Computed values

Calculations on the (110) surface of thortveitite (Sc2Si2O7) (C2/m) (15.2 Å film) with hybrid DFT (HSE06) yield an ionization potential of 8.4 eV.